First-principles data

crystal; case; theory; remark; result
gas-phase reaction GaH2(NMe2) → GaH + HNMe2; -; ωB97M(2)//PBE0-D3(BJ); not checked against measurements; single-step enthalpy barrier at 298 K 254.6 kJ mol⁻¹
gas-phase conversion of NbF5 to Nb(NH2NH)F4 via protonolysis by N2H4 with release of HF; -; CCSD(T)//ωB97X-D3(BJ); "the same calculation in ωB97M-V missed its lab check on activation energies; the saddle lies below the separated products; its basis overbinds saddles with such heavy atoms, so the barrier is probably too low"; activation enthalpy ΔH‡ at 298 K for the singlet pathway from isolated reactants 7.3 kJ mol⁻¹
gas-phase reaction In(NEt2) → InH + EtN=CHMe; -; ωB97M(2)//PBE0-D3(BJ); "not checked against measurements; the saddle lies below the separated products"; single-step enthalpy barrier at 298 K 122.1 kJ mol⁻¹
gas-phase reaction Cu(hfac)2 + H2 → CuH(hfac) + Hhfac; hfac: hexafluoroacetylacetonato; r2SCAN-D4//PBE0-D3(BJ); "not checked against measurements; the saddle lies below the separated products; oxidative addition wasn't searched"; one-step enthalpic barrier at 298 K, measured from the isolated reactants 115.5 kJ mol⁻¹